Crystal & Space group & System & Functional & Remark & Result \\
\hline
YHfP2 & - & (11-20) film, about 8 Å thick (on the ordered crystal's own axes), with Er for the outermost Y & GGA-PBEsol & - & average nearest-neighbor distance ⟨d$_{NN}$⟩ 2.565 Å; thickness between the outermost atoms 5.946 Å; nearest-neighbour separation between a substitutional atom and the host film 2.731 Å \\
InAuCuBi & P3m1 & (11-20) surface, 8.7 Å film & r2SCAN meta-GGA & - & average nearest-neighbor distance ⟨d$_{NN}$⟩ 2.676 Å; distance between the top and bottom atomic planes of the slab 6.842 Å; shortest interatomic contact 2.598 Å \\
InGa$_{3}$N$_{2}$As$_{2}$ (010) surface & Cm & 5.4 Å thin film & r2SCAN meta-GGA & - & average nearest-neighbor distance ⟨d$_{NN}$⟩ 2.081 Å; distance between the top and bottom atomic planes of the slab 4.746 Å; shortest interatomic contact 1.875 Å \\
thortveitite-type dicalcium diarsenate (110) surface & - & 5.5 Å thin film & HSE06 hybrid DFT & - & average nearest-neighbor distance ⟨d$_{NN}$⟩ 1.780 Å; distance between the top and bottom atomic planes of the slab 4.279 Å; shortest interatomic contact 1.654 Å \\
Pd2AuCu2 & - & (001) film, about 9 Å thick ({110} on the underlying tetragonal axes), with Ni for the outermost Pd & GGA-PBEsol & - & average nearest-neighbor distance ⟨d$_{NN}$⟩ 2.443 Å; thickness between the outermost atoms 6.887 Å; nearest-neighbour separation between a substitutional atom and the host film 2.328 Å \\
Pb2TaRuO6 & R-3 & (11-20) surface, 8.5 Å film & r2SCAN meta-GGA & - & average nearest-neighbor distance ⟨d$_{NN}$⟩ 2.000 Å; distance between the top and bottom atomic planes of the slab 9.356 Å; shortest interatomic contact 1.684 Å \\
Fe$_{2}$Al & - & (0001) slab, ~10 Å slab cut parallel to {111} of the cubic parent structure, with Mn occupying the outermost Fe sites & GGA-PBEsol & - & average nearest-neighbor distance ⟨d$_{NN}$⟩ 2.438 Å; thickness between the outermost atoms 9.289 Å; nearest-neighbour separation between a substitutional atom and the host film 2.448 Å \\
NbIr$_{3}$ (0001) surface & P6$_{3}$/mmc & 8.9 Å thin film & r2SCAN meta-GGA & - & average nearest-neighbor distance ⟨d$_{NN}$⟩ 2.673 Å; distance between the top and bottom atomic planes of the slab 6.567 Å; shortest interatomic contact 2.665 Å \\
CaPtCuGa$_{2}$ (100) surface & I$\bar{4}$m2 & 4.1 Å thin film & r2SCAN meta-GGA & - & average nearest-neighbor distance ⟨d$_{NN}$⟩ 2.556 Å; distance between the top and bottom atomic planes of the slab 3.332 Å; shortest interatomic contact 2.474 Å \\
Mn2Pt6Ni & Fmmm & (001) surface, 11.6 Å film & GGA-PBEsol & not the ground state & average nearest-neighbor distance ⟨d$_{NN}$⟩ 2.593 Å; distance between the top and bottom atomic planes of the slab 9.616 Å; shortest interatomic contact 2.556 Å \\
Au$_{2}$InSn & - & (11$\bar{2}$0) slab, slab thickness of about 8 Å, indexed in the ordered cell, In atoms nearest the surface replaced with Ag & GGA-PBEsol & - & average nearest-neighbor distance ⟨d$_{NN}$⟩ 2.742 Å; thickness between the outermost atoms 5.660 Å; nearest-neighbour separation between a substitutional atom and the host film 2.785 Å \\
Ti$_{3}$FeRh$_{2}$ (101) surface & P4/mmm & 8.4 Å thin film & r2SCAN meta-GGA & - & average nearest-neighbor distance ⟨d$_{NN}$⟩ 2.487 Å; distance between the top and bottom atomic planes of the slab 7.336 Å; shortest interatomic contact 2.329 Å \\
LaNiSi$_{2}$ & - & (11$\bar{2}$0) slab, slab thickness of about 8 Å, indexed in the ordered cell, La atoms nearest the surface replaced with Y & GGA-PBEsol & - & average nearest-neighbor distance ⟨d$_{NN}$⟩ 2.468 Å; thickness between the outermost atoms 5.933 Å; nearest-neighbour separation between a substitutional atom and the host film 2.891 Å \\
Hf2IrSi2 & P4/mbm & (100) surface, 6.2 Å film & r2SCAN meta-GGA & - & average nearest-neighbor distance ⟨d$_{NN}$⟩ 2.556 Å; distance between the top and bottom atomic planes of the slab 5.185 Å; shortest interatomic contact 2.395 Å \\
Co$_{5}$NiCu (11$\bar{2}$0) surface & R3m & 6.1 Å thin film & r2SCAN meta-GGA & - & average nearest-neighbor distance ⟨d$_{NN}$⟩ 2.359 Å; distance between the top and bottom atomic planes of the slab 4.899 Å; shortest interatomic contact 2.322 Å \\
Ge3Si2C & P3m1 & (11-20) surface, 3.7 Å film & GGA-PBEsol & - & average nearest-neighbor distance ⟨d$_{NN}$⟩ 2.099 Å; distance between the top and bottom atomic planes of the slab 2.950 Å; shortest interatomic contact 1.866 Å \\